Computed values

Within r2SCAN, wurtzite-derived Mg2SbN3 [Cmc21] is found to have an rms displacement of N along the a axis at 298 K of 0.072 Å, an RMS atomic displacement (N, b axis, 298 K) of 0.073 Å and an rms displacement of N along c at 298 K of 0.076 Å.
Within r2SCAN+U, MoPO₄ [Cmcm] is found to have an rms displacement of O along the a axis at 298 K of 0.081 Å, an RMS atomic displacement (O, b axis, 298 K) of 0.081 Å and an rms displacement of O along c at 298 K of 0.079 Å.
Within r2SCAN, NdTaO4 [P2/c] is found to have an rms displacement of O along the a axis at 298 K of 0.078 Å, an RMS atomic displacement (O, b axis, 298 K) of 0.079 Å and an rms displacement of O along c at 298 K of 0.080 Å.
NaYP₂O₇ [P2₁] was studied in r2SCAN, where its rms displacement of P along the a axis at 298 K equals 0.080 Å, its RMS atomic displacement (P, b axis, 298 K) equals 0.090 Å, its rms displacement of P along c at 298 K equals 0.094 Å, its rms displacement of O along the a axis at 298 K equals 0.109 Å, its RMS atomic displacement (O, b axis, 298 K) equals 0.128 Å and its rms displacement of O along c at 298 K equals 0.124 Å.
Zr₂Pd₂InSb [I-42d] was studied in r2SCAN, where its rms displacement of Sb along c at 298 K equals 0.072 Å and its u_rms of Sb perpendicular to c at 298 K equals 0.070 Å.
Within r2SCAN, Ca₂Ge₇O₁₆ [P-4b2] is found to have an rms displacement of Ca along c at 298 K of 0.096 Å, a u_rms of Ca perpendicular to c at 298 K of 0.093 Å, an rms displacement of Ge along c at 298 K of 0.064 Å, a u_rms of Ge perpendicular to c at 298 K of 0.071 Å, an rms displacement of O along c at 298 K of 0.081 Å and a u_rms of O perpendicular to c at 298 K of 0.088 Å.
EuZn₂As₂ [P-3m1] was studied in r2SCAN, where its rms displacement of Eu along c at 298 K equals 0.094 Å, its u_rms of Eu perpendicular to c at 298 K equals 0.091 Å, its rms displacement of Zn along c at 298 K equals 0.108 Å, its u_rms of Zn perpendicular to c at 298 K equals 0.104 Å, its rms displacement of As along c at 298 K equals 0.089 Å and its u_rms of As perpendicular to c at 298 K equals 0.085 Å.
Within r2SCAN, CaScAlSiO6 [C2] is found to have an rms displacement of Ca along the a axis at 298 K of 0.104 Å, an RMS atomic displacement (Ca, b axis, 298 K) of 0.076 Å, an rms displacement of Ca along c at 298 K of 0.082 Å, an rms displacement of Sc along the a axis at 298 K of 0.069 Å, an RMS atomic displacement (Sc, b axis, 298 K) of 0.064 Å and an rms displacement of Sc along c at 298 K of 0.062 Å.